Task: estimate the r2SCAN result for the Mössbauer signal from 57Fe nuclei in tetragonal Gd<sub>2</sub>FeCoSi<sub>2</sub> (P-4m2).
Answer: isomer shift (IS) at the Fe site relative to α-Fe 0.07 mm/s, nuclear quadrupole splitting of Fe -0.03 mm/s, EFG tensor eigenvalue V<sub>zz</sub> for Fe -0.166 ×10²¹ V/m², electric field gradient asymmetry η at the iron nucleus 0.00 and sphere-integrated spin moment of Fe 1.51 μB

Q: What does r2SCAN+rVV10 give for C4H8Cl2O2Sn (P21/c)?
A: The energy above hull (E<sub>hull</sub>) is 179 meV/atom, the cohesive energy is 4.11 eV per atom, the density is 2.28 g/cc and the DFT+SOC formation energy is -0.498 eV per atom.

Task: estimate the r2SCAN result for tetragonal V<sub>5</sub>Ru<sub>2</sub>Rh (I4/mmm).
Answer: magnetic moment 0.2 Bohr magnetons per atom

Task: estimate the r2SCAN result for hexagonal Hf<sub>6</sub>RhBi<sub>2</sub> (P-62m).
Answer: elastic tensor component C<sub>11</sub> 204 GPa, elastic tensor component C<sub>12</sub> 100 GPa, elastic tensor component C<sub>13</sub> 81.2 GPa, elastic tensor component C<sub>33</sub> 189 GPa and elastic tensor component C<sub>44</sub> 79.8 GPa

Q: What does r2SCAN+U give for Mn2Sn(PO4)3 (R-3c)?
A: The nearest-neighbour bond length d(P–O) is 1.50 angstrom, the nearest-neighbour bond length d(Mn–O) is 1.98 angstrom and the nearest-neighbour bond length d(Sn–O) is 2.10 angstrom.

Q: What does r2SCAN shifted to the HSE06 gap give for monoclinic Na<sub>2</sub>MgHfSe<sub>4</sub> (P2/m)?
A: The theoretical E<sub>onset</sub> − E<sub>g</sub> is 0.05 eV, the direct optical absorption onset E<sub>onset</sub> at 10 μm⁻¹ is 3.10 eV, the α<sub>dir</sub>(589 nm) is 3.6 per μm and the ideal solar cell efficiency for a 0.5 μm thick absorber with direct absorption only is 23.9 %.

Q: What does r2SCAN+rVV10 give for WMoTe2S2 (P-6m2)?
A: The EFG tensor eigenvalue V<sub>zz</sub> for W is -20.3 ×10²¹ V/m², the electric field gradient asymmetry η at the tungsten nucleus is 0.00, the EFG tensor eigenvalue V<sub>zz</sub> for Mo is -2.44 ×10²¹ V/m², the electric field gradient asymmetry η at the molybdenum nucleus is 0.00, the magnitude of e²qQ/h at the Mo site is 1.30 MHz and the frequency of the uppermost Mo NQR line is 0.390 MHz.

Q: What does r2SCAN give for rhombohedral Sr<sub>3</sub>Rh<sub>2</sub>Cu (R-3c)?
A: The resistivity × MFP, worst axis is 69.0 ×10⁻¹⁶ Ω m².

Task: estimate the r2SCAN result for hexagonal BaAg<sub>3</sub>Ga<sub>2</sub> (P6/mmm).
Answer: width of the hyperbolic frequency range 0.00 eV and mean interband ε″ (800–2500 nm) 34

Q: What does r2SCAN give for tetragonal NiIrGaAl (P4mm)?
A: The mean interband ε″ (800–2500 nm) is 30.

Task: estimate the r2SCAN+U shifted to the HSE06 gap result for rhombohedral CaNi<sub>2</sub>RuO<sub>6</sub> (R3).
Answer: ordinary refractive index at 589 nm 2.17 and n (E ∥ c, λ = 589 nm) 1.69

Task: estimate the r2SCAN result for hexagonal Zr<sub>3</sub>RhPt<sub>2</sub>Zn<sub>3</sub> (P-62m).
Answer: mean atomic volume 17 Å³ per atom

Q: What does r2SCAN+rVV10 give for K3LaPr2Te6 (C2/m)?
A: The ΔE<sub>f</sub> is -1.7 eV per atom.

Q: What does r2SCAN give for monoclinic Li<sub>3</sub>PmHo<sub>2</sub>S<sub>6</sub> (C2/m)?
A: The mean atomic volume is 21 Å³ per atom.

Task: estimate the r2SCAN result for rhombohedral Y<sub>8</sub>SiAs<sub>4</sub>S<sub>3</sub> (R-3m).
Answer: ΔE<sub>f</sub> -1.9 eV per atom

Q: What does r2SCAN+rVV10 give for orthorhombic Cs<sub>2</sub>CuMoS<sub>4</sub> (Fddd)?
A: The average molybdenum spin moment with its induced spin polarisation included is 1 μB.